Calculated properties

Task: estimate the transition-state theory on HSE06-D3(BJ)//r2SCAN+rVV10 (no better than guessing on published processes) result for the initial uptake of BCl3 with no inhibitor on unpassivated Si(100) with a p(2×2) asymmetric-dimer structure compared to a-HfO₂ with 6.7 OH sites per square nanometer (P_prec = 10 Pa) (remark: r2SCAN+rVV10 missed its lab check on sticking probabilities; first steps on ideal surfaces, not a film's selectivity; one patch of a glass that a learned potential made; the limits are for a further step that takes 1 s or no time; this approach missed its lab check on selectivity; uptake on HfO2 may be too high; uptake on bare Si may be too high).
Answer: lower bound on log10 of the ratio of the uptake rate on bare Si to that on HfO₂ at 600 °C -2.5 and upper bound on log10 of the ratio of the uptake rate on bare Si to that on HfO₂ at 600 °C 0.0

Task: estimate the r2SCAN-D4/SMD//B3LYP-D4 result for the aqueous oxidation of the Ge-Ge bond of Ge(GeH3)(OH)2-GeH3 (a cluster model of germanium) by peracetic acid with HF (3 further explicit waters, etchant at 1 mol/L, its parts already together, multistep oxidation) (remark: this method missed its lab check; no saddle was found, so a constrained structure stands in for it).
Answer: relative Gibbs energy of TS1 (Ge-O formation, 25 °C, separated reactants taken as zero) 54.6 kJ mol⁻¹

Task: estimate the r2SCAN + one-dimensional multiphonon theory with HSE06 coupling result for substitutional Sb on the Ga site (Sb_Ga) in monoclinic ZnGaInO₄ in No. 10 (cation-ordered structure, total magnetic moment 1 μB for q = +1 and 0 μB for q = 0) (remark: one charge is never the lowest (negative U); near or past the s-wave limit, so it only shows fast capture; such values missed their lab check badly, and real capture can be far faster).
Answer: direct nonradiative multiphonon electron capture cross section at T = 300 K, initial charge state +1 3.4e-14 cm²

Task: estimate the r2SCAN+rVV10 result for C5Me5H adsorbed on α-cristobalite SiO2(101) with 4.9 single silanols per nm² (adsorbed as the whole molecule, 0.61 per square nanometre).
Answer: deformation energy of the substrate 0.10 eV, molecular deformation energy on adsorption 0.01 eV, interaction energy between the distorted adsorbate and distorted surface -0.97 eV and nonlocal correlation contribution to the adsorption energy (dispersion) -0.44 eV

Q: What does HSE06 at r2SCAN's lattice give for the C-Ti pair (C_O–Ti_Zr) in baddeleyite (ZrO₂) (charge state -2, 4-fold coordinated O site, C1 symmetry) (remark: the structure may be metastable in r2SCAN)?
A: The length of the defect's C-Ti bond is 1.859 Å.

Q: What does ωB97M-V/C-PCM//B3LYP-D4 give for the aqueous cleavage of the Si-Si bond of Si(SiH3)(PH2)(OH)-SiH3 (a cluster model of silicon with phosphorus) by OH⁻ (extra explicit waters: 3, etchant: 1 M, mechanism: associative) (remark: this method missed its lab check)?
A: The activation free energy at 25 °C (largest rise from the reactants or any earlier minimum) is 54.4 kJ mol⁻¹ and the log10 k (Eyring, per bond, k in s⁻¹, 25 °C, 1 M etchant) is 3.3.

Task: estimate the rev-vdW-DF2 result for bilayer α-In₂Se₃ with AcBbA BcCaB stacking (tetrahedral sides facing each other) (stacking sequence read from the bottom up, capital letters denote anions) (remark: not checked against measurements; a layer's own planes slip at some shifts, so it may keep its form only by symmetry).
Answer: valence band maximum with respect to the top-surface vacuum level -6.474 eV and conduction band minimum relative to the top vacuum level -6.019 eV

Task: estimate the ωB97M-V/SMD//B3LYP-D4 result for the aqueous reaction H2O + [P(O)2(OH)(OP(O)(OH)2)]⁻ → H3PO4 + [P(O)2(OH)2]⁻ (undissociated molecules at 1 mol/L in pure water, no explicit solvent) (remark: checked against only a few measurements).
Answer: reaction Gibbs energy ΔrG at 25 °C -0.5 kJ mol⁻¹ and electronic reaction energy ΔE 17.1 kJ mol⁻¹

Q: What does r2SCAN+rVV10 give for the reaction [C4H7O2]* + Mo(CO)6 → [C4H7O2]Mo(CO)5* + CO at a full inhibitor layer of butanoic acid (bound by nPrCOOH + NH2* → C4H7O2* + NH3; 4.3 per nm²) on amorphous Si3N4 with 4.3 NH2 and 4.3 NH per nm² (1.16 nm² cell) (remark: one patch of a glass that a learned potential made; the slab has a lower form)?
A: The net Bader charge of the reacting O atom at the TS is -1.25 e, the net Bader charge of the reacting Mo atom at the TS is 1.46 e and the net Bader charge of the reacting C atom at the TS is 1.15 e.

Q: What does RPBE//r2SCAN+rVV10 give for the etch step (*Si)2GeF2 + HF(g) → (*Si)GeF3 + *SiH (HF breaking the Ge-Si back bond; once the site has reacted with 1 F2; Ge in place of the reacting Si atom) on Si(100) 2×1 with both atoms of every dimer bearing one F (surface area of 1.18 nm² per cell) (remark: not checked against measurements)?
A: The adsorption energy of the reactant in the initial state, negative when bound is 0.08 eV and the ΔE_rxn (separated reactants → product) is 0.18 eV.

Q: What does DD-r2SCAN give for substitutional N on the O site (N_O) in monoclinic HfO₂ (energetically preferred configuration in each charge state) (remark: not checked against measurements)?
A: The (4+/2+) charge transition level above the VBM is 1.60 eV, the pressure coefficient of ε(+4/+2) − EV is -17 meV/GPa and the rate of change with pressure of EC − ET for the (+4/+2) level is 25 meV/GPa.

Task: estimate the BEEF-vdW + harmonic transition-state theory on rescaled rev-vdW-DF2 geometries and vibrations result for H out-diffusion at Al-terminated RuAl(100) (the most weakly bound atom of an adsorbed layer of 9.8 H atoms/nm² (7 per cell), with the others left on the surface, from its most stable site up to 2.15 Å deep to that on the surface, no tunneling) (remark: not checked against measurements).
Answer: lg(k/s⁻¹) at 200 °C 11.3, lg(k/s⁻¹) at 300 °C 11.7 and lg(k/s⁻¹) at 400 °C 11.9

Task: estimate the RPBE result for cubic C in No. 227 (sheared along [110] on (001), cell otherwise free to relax).
Answer: true stress in shear at 20% strain 85.5 GPa

Q: What does r2SCAN+rVV10 give for an O atom (bonded to H and C, and to Ir of the surface; donating an H bond to O) of intact adsorbed hexafluoroacetylacetone (enol) on clean Ir(111) surface (surface coverage 0.98 nm⁻²)?
A: The bond length d(O-H) is 1.00 Å, the bond length d(O-C) is 1.40 Å, the O–Ir bond length to the surface is 2.43 Å, the H···O distance of the donated hydrogen bond is 1.66 Å and the vertical distance above the highest heavy atom of the adsorbate-free surface is 2.3 Å.

Q: What does transition-state theory on HSE06-D3(BJ)//r2SCAN+rVV10 give for the reaction Mo(C6H6)* + H2 → MoH(C6H6)* + H* (with that H on an atom that held the fragment) on amorphous Al2O3 with 7.2 OH per nm², carrying the product of Mo(C6H6)2 → Mo(C6H6)* + C6H6 (1.11 nm² cell, gas at 10 Pa) (remark: not checked against measurements; a lower path may exist; one patch of a glass that a learned potential made; the precursor's own reaction is doubtful; the product can fall back, so it assumes a further step that takes 1 s; the saddle may be that of another motion; the slab has a lower form; with estimated vibrations)?
A: The log₁₀ of the net reaction rate per surface site (s⁻¹) at 150 °C, side reactions ignored is -20.1, the log₁₀ of the net reaction rate per surface site (s⁻¹) at 250 °C, side reactions ignored is -18.4, the log₁₀ of the net reaction rate per surface site (s⁻¹) at 350 °C, side reactions ignored is -17.2 and the log₁₀ of the net reaction rate per surface site (s⁻¹) at 450 °C, side reactions ignored is -16.4.

Q: What does binary-encounter-Bethe (BEB) theory on Hartree-Fock orbitals with an ωB97M-V threshold give for gaseous IrBr(CO) (name: bromo(carbonyl)iridium) (remark: not checked against measurements; Hartree-Fock's electronic state may differ from DFT's)?
A: The kiz (Maxwellian, Te = 2 eV) is 4.1e-16 m³/s, the kiz (Maxwellian, Te = 3 eV) is 3.1e-15 m³/s, the kiz (Maxwellian, Te = 5 eV) is 1.9e-14 m³/s and the kiz (Maxwellian, Te = 10 eV) is 9e-14 m³/s.